Simulation summary

Calculations on MeOH adsorbed on Ge(100)-(2×1), with one SH and one H on each dimer, and every SH on the same side of the row (intact molecule, surface coverage 0.78 nm^-2) with r2SCAN+rVV10 (remark: not checked against measurements) yield an adsorption energy (negative if bound) of -0.54 eV.
Calculations on RhCl3* on O-precovered Rh(111), 9.9 O nm⁻² (1.01 nm² of surface per periodic cell) with RPBE//rev-vdW-DF2 (remark: the same calculation in rev-vdW-DF2 missed its lab check on clean surfaces; the layer rearranges into a higher form than its reference, and a lower one may exist; the search may have missed a lower arrangement of the layer) yield an adsorption energy E_ads (negative = bound) of -0.53 eV.
Calculations on Pt(MeCp)Me3 adsorbed on bare β-Si3N4(0001) (intact molecule, surface coverage 0.67 nm^-2) with HSE06-D3//r2SCAN+rVV10 (remark: not checked against measurements; partly dissociated, with a bond stretched by over 18%; the surface is metastable, as it has a lower form; at best metastable, as a reacted form is lower in r2SCAN+rVV10) yield an adsorption energy (negative if bound) of -2.68 eV.
With r2SCAN+rVV10//rev-vdW-DF2, we obtain for Al(CH3)2Cl_ad on the RhAl(110) facet terminated by both Al and Rh and already bearing CH3 at a surface density of 7.9 nm⁻² (1.01 nm² of surface per periodic cell) (remark: the same calculation in rev-vdW-DF2 missed its lab check on clean surfaces) an adsorption energy E_ads (negative = bound) of -0.73 eV.
Calculations on Ir(CH2CHCH2)(CO)3 adsorbed on NH-precovered Ir(211) with 7.7 NH per nm² (1.82 nm² of surface per periodic cell) with RPBE//rev-vdW-DF2 (remark: the same calculation in rev-vdW-DF2 missed its lab check on clean surfaces; an adsorbed state may be short-lived; it may split as it lands) yield an adsorption energy E_ads (negative = bound) of -0.19 eV and a coverage-induced change in adsorption energy from the clean surface (positive if weaker) of 1.53 eV.
Calculations on MoCl4 adsorbed on the Si-terminated Mo3Si(110) surface precovered with 8.9 Si atoms/nm² (1.35 nm² of surface per periodic cell) with r2SCAN+rVV10//rev-vdW-DF2 (remark: the same calculation in rev-vdW-DF2 missed its lab check on clean surfaces) yield an adsorption energy E_ads (negative = bound) of -2.27 eV.
Calculations on NiCl2_ad on the NiSi(111) facet terminated by both Ni and Si and already bearing CH3 at a surface density of 5.2 nm⁻² (1.16 nm² of surface per periodic cell) with r2SCAN+rVV10//rev-vdW-DF2 (remark: the same calculation in rev-vdW-DF2 missed its lab check on clean surfaces; the layer rearranges into a higher form than its reference, and a lower one may exist; it may split as it lands) yield an adsorption energy E_ads (negative = bound) of -3.11 eV and a coverage-induced change in adsorption energy from the clean surface (positive if weaker) of 0.94 eV.
With optB88-vdW//rev-vdW-DF2, we obtain for Cl/Al3Ta(110) (adatom, Al-terminated surface, preadsorbed C at 9.3 nm⁻²) (1.4 nm² of surface per periodic cell) (remark: the same calculation in rev-vdW-DF2 missed its lab check on clean surfaces; the surface itself rearranges; the layer rearranges into a lower form than its reference; the layer has a lower arrangement that the search missed; the search may have missed a lower arrangement of the layer; may include a further rebuilding of the surface) an adsorption energy E_ads (negative = bound) of -4.65 eV.
With RPBE//rev-vdW-DF2, we obtain for Pt(CH2CHCH2)2 adsorbed on Si-terminated PtSi(011) (axes b < a < c) precovered with 5.7 Cl per nm² (1.58 nm² cell) (remark: the same calculation in rev-vdW-DF2 missed its lab check on clean surfaces) an adsorption energy E_ads (negative = bound) of 2.23 eV and a coverage-induced change in adsorption energy from the clean surface (positive if weaker) of 4.64 eV.
Calculations on PH3 on the clean (001) surface of tetragonal β-Mo2N-type W2N (intact molecule, surface coverage 0.68 nm^-2) with RPBE (remark: the same calculation in r2SCAN+rVV10 missed its lab check; the surface is metastable, as it has a lower form; at best metastable, as a reacted form is lower in r2SCAN+rVV10) yield an adsorption energy (negative if bound) of -0.93 eV.
With optB88-vdW//rev-vdW-DF2, we obtain for CH3 adsorbed on Si-terminated C54-TiSi2(111) precovered with 17.6 Ti per nm² (1.36 nm² cell) (remark: the same calculation in rev-vdW-DF2 missed its lab check on clean surfaces; the program warned about an electronic state) an adsorption energy E_ads (negative = bound) of -2.80 eV and a coverage-induced change in adsorption energy from the clean surface (positive if weaker) of -0.69 eV.
Calculations on Co(Me-amd)2 adsorbed on Co/Si-terminated CoSi(100) precovered with 20.5 Co per nm² (1.56 nm² cell, Me-amd: N,N'-dimethylacetamidinate) with optB88-vdW//rev-vdW-DF2 (remark: the same calculation in rev-vdW-DF2 missed its lab check on clean surfaces) yield an adsorption energy E_ads (negative = bound) of -5.45 eV and a coverage-induced change in adsorption energy from the clean surface (positive if weaker) of -0.55 eV.
Calculations on CO adsorbed on the hydroxylated (-111) surface of monoclinic ZrO2 carrying 2.3 terminal OH, 2.3 bridging OH and 2.3 H2O per nm² (intact molecule, surface coverage 0.75 nm^-2) with ωB97M-V//r2SCAN+rVV10 (remark: not checked against measurements) yield an adsorption energy (negative if bound) of -0.42 eV.
With HSE06-D3//r2SCAN+rVV10, we obtain for Ta(NtBu)(NEt2)3 adsorbed on hydroxylated β-Ga2O3(010), with 5.8 terminal OH and 5.8 bridging OH per nm² (intact molecule, surface coverage 0.49 nm^-2) (remark: not checked against measurements; at best metastable, as a reacted form is lower in r2SCAN+rVV10) an adsorption energy (negative if bound) of -1.30 eV.
Calculations on HfCp(NMe2)3 adsorbed on bare wurtzite ZnO(10-10) (intact molecule, surface coverage 0.54 nm^-2) with ωB97M-V//r2SCAN+rVV10 (remark: not checked against measurements; partly dissociated, with a bond stretched by over 18%) yield an adsorption energy (negative if bound) of -3.18 eV.
Calculations on NO adsorbed on a bare GaN(10-10) slab (intact molecule, surface coverage 1.01 nm^-2) with r2SCAN+rVV10 (remark: not checked against measurements) yield an adsorption energy (negative if bound) of -1.06 eV.
With vdW-DF2, we obtain for TSA adsorbed on bare Ni(111) (intact molecule, surface coverage 1.20 nm^-2) (remark: the same calculation in r2SCAN+rVV10 missed its lab check; at best metastable, as a reacted form is lower in r2SCAN+rVV10) an adsorption energy (negative if bound) of -0.59 eV.
Calculations on trisilylamine adsorbed on Si(111), with one Cl on each top Si atom (coverage 0.87 per nm², intact) with RPBE-D3//r2SCAN+rVV10 (remark: not checked against measurements) yield an adsorption energy (negative if bound) of -0.35 eV.
Calculations on SiF4 on the fluorinated rutile SnO2(110) surface carrying 4.7 terminal and 4.7 bridging F atoms per nm² (intact molecule, surface coverage 0.78 nm^-2) with ωB97M-V//r2SCAN+rVV10 (remark: not checked against measurements; depends on the slab's thickness) yield an adsorption energy (negative if bound) of -0.36 eV.
With HSE06-D3//r2SCAN+rVV10, we obtain for SiH3(NMe2) adsorbed on α-cristobalite SiO2(101) with 4.9 OCH3 per nm² (intact molecule, surface coverage 0.61 nm^-2) (remark: not checked against measurements; at best metastable, as a reacted form is lower in r2SCAN+rVV10) an adsorption energy (negative if bound) of -0.46 eV.
With rev-vdW-DF2, we obtain for SiH3N(CH3)2* on iPr-amd-precovered Si-terminated CoSi2(111) (1.3 iPr-amd per nm²) (1.49 nm² cell, iPr-amd: N,N'-diisopropylacetamidinate) (remark: this method missed its lab check on clean surfaces; it may split as it lands) an adsorption energy E_ads (negative = bound) of -0.30 eV.
With r2SCAN+rVV10//rev-vdW-DF2, we obtain for ScI3 adsorbed on the H-precovered (10.3 nm⁻²), Al/Sc-terminated Al3Sc(111) surface (1.16 nm² of surface per periodic cell) (remark: the same calculation in rev-vdW-DF2 missed its lab check on clean surfaces) an adsorption energy E_ads (negative = bound) of -2.88 eV and a coverage-induced change in adsorption energy from the clean surface (positive if weaker) of 0.83 eV.
Calculations on Mo((CH3)3CN)2(N(CH3)2)2 adsorbed on Mo(321) precovered with 1.8 (CH3)3CN per nm² (1.67 nm² of surface per periodic cell) with RPBE//rev-vdW-DF2 (remark: the same calculation in rev-vdW-DF2 missed its lab check on clean surfaces; it may split as it lands) yield an adsorption energy E_ads (negative = bound) of 0.35 eV.
With RPBE-D3//r2SCAN+rVV10, we obtain for WF6 adsorbed on AlN(0001) with OH on 3/4 of the top Al atoms and H2O on the remaining 1/4 (intact molecule, surface coverage 1.00 nm^-2) (remark: not checked against measurements; the slab has an unscreened polarization field; the surface is metastable, as it has a lower form; a bond of the surface opens) an adsorption energy (negative if bound) of -0.98 eV.
With RPBE-D3//r2SCAN+rVV10, we obtain for SiH2Cl2/hydroxylated MgO(111) with 13.1 bridging OH nm⁻² (intact molecule, surface coverage 1.09 nm^-2) (remark: not checked against measurements; at best metastable, as a reacted form is lower in r2SCAN+rVV10; a bond of the surface opens) an adsorption energy (negative if bound) of -1.00 eV.
With r2SCAN+rVV10//rev-vdW-DF2, we obtain for SiCl4 adsorbed on Si-terminated ZrSi2(021) (axes c < a < b) (remark: the same calculation in rev-vdW-DF2 missed its lab check) an adsorption energy E_ads (negative = bound) of -0.38 eV and an E_f [HCl(g)/SiH4(g)/H2(g) reference] of -3.70 eV.
Calculations on NH2 adsorbed on fluorinated α-Al2O3(0001), with 5.1 terminal F and 5.1 bridging F per nm² (coverage 0.73 per nm², intact) with HSE06-D3//r2SCAN+rVV10 (remark: not checked against measurements) yield an adsorption energy (negative if bound) of -1.38 eV.
With r2SCAN+rVV10 in VASP, we obtain for N2 adsorption on clean Ia-3 In2O3(111) (intact molecule, surface coverage 0.56 nm^-2) an adsorption energy (negative if bound) of -0.24 eV.
Calculations on TiI4 adsorbed on TiN(111) terminated by a NH monolayer that continues the N sublattice (intact molecule, surface coverage 1.08 nm^-2) with vdW-DF2 (remark: not checked against measurements; an idealized termination) yield an adsorption energy (negative if bound) of -1.12 eV.
Calculations on CoCp2 adsorbed on aminated monoclinic HfO2(001), with 3.8 bridging NH2 and 3.8 bridging OH per nm² (intact molecule, surface coverage 0.95 nm^-2) with r2SCAN+rVV10 (remark: not checked against measurements; the surface is metastable, as it has a lower form) yield an adsorption energy (negative if bound) of -0.68 eV.
With rev-vdW-DF2, we obtain for SiH3N(CH3)2 adsorbed on Si-terminated TaSi2(10-12) precovered with 3.9 N(CH3)2 per nm² (1.53 nm² cell) (remark: this method missed its lab check on clean surfaces; an adsorbed state may be short-lived; it may split as it lands) an adsorption energy E_ads (negative = bound) of -0.37 eV.
With rev-vdW-DF2//r2SCAN+rVV10, we obtain for SiMe3(NMe2) adsorbed on amorphous Ta2O5 with 4.7 OH per nm² (intact molecule, surface coverage 0.79 nm^-2) (remark: not checked against measurements; one small patch, and a learned potential made the glass; the surface is metastable, as it has a lower form; at best metastable, as a reacted form is lower in r2SCAN+rVV10) an adsorption energy (negative if bound) of -1.08 eV.